DFT results

With r2SCAN-D4/SMD//B3LYP-D4, we obtain for Si–O bond cleavage in Si(OH)3-OGe(OH)3 (a cluster model of SiGe oxide) by aqueous HF2⁻ (3 further explicit waters, etchant at 1 mol/L, associative path) (remark: this method missed its lab check) a Gibbs energy of the product complex relative to the separated reactants (25 °C) of -21.5 kJ/mol. Calculations on the reaction Si-N + H2O → Si-OH + H-N of one molecule with one Si-N bond in hydrogenated a-SiCN containing 21 atom % H (Si46N32C26H28 supercell) (mean over 3 typical bonds) with r2SCAN on r2SCAN+rVV10 geometries (remark: barely checked against measurements; the glass is a bond-switching model; this glass's gap and easiest reactions may be those of defects; probably about 0.2 eV too low, to judge by coupled cluster on molecules; many such bonds gave no path; at some sites the attacked bond doesn't fully break; at some sites a higher saddle may lie on the way; at some sites it includes the molecule's move from another atom, where it may react more easily) yield an activation barrier (from the molecule's lowest state beside the bond) of 1.81 eV. With HSE06 on r2SCAN+rVV10 geometries, we obtain for 180° domain wall on (100) in ferroelectric orthorhombic Pca2_1 Hf0.5Zr0.5O2 with N substituted for O at the wall (with the tetragonal pattern reversed and the polar layers in register, cations ordered in planes that alternate along c, charge -1, defect at (0.25, 0.25, 0.25) of the non-polar parent's cell, 4-fold O site, one defect per 51 Å² of wall) (remark: not checked against measurements; a lower state, in which the wall leaves or distant rows reverse, isn't counted; uncorrected for its images' field, which can attract the wall) a binding energy to the wall (positive if they attract) of -0.022 eV. With harmonic transition-state theory on r2SCAN+rVV10//rev-vdW-DF2, we obtain for the conversion of adsorbed IrH(CO)3 and adsorbed hydrogen into adsorbed Ir(CO)3 and adsorbed H2 on Al/Ir-terminated IrAl(110) (remark: the same calculation in rev-vdW-DF2 missed its lab check on barriers; only an estimate, as no saddle converged) a log10 of the forward rate constant in s⁻¹ (200 °C, per site at unit coverages) of -2.6, a log10 of the forward rate constant in s⁻¹ (300 °C, per site at unit coverages) of 0.1, a log10 of the forward rate constant in s⁻¹ (400 °C, per site at unit coverages) of 1.9 and a log10 of the backward rate constant in s⁻¹ (300 °C, per site at unit coverages) of 4.8.